| Crystal | Symmetry | System | Method | Result |
|---|---|---|---|---|
| Al2NP | R3m | - | r2SCAN | mean atomic volume 15.0 Å³ per atom |
| molybdenum diselenide | - | 2D sheet, uniaxially strained in-plane by +2%, normal to a shortest lattice vector | PBE | calculated lowest direct band-gap energy E_dir 1.362 eV |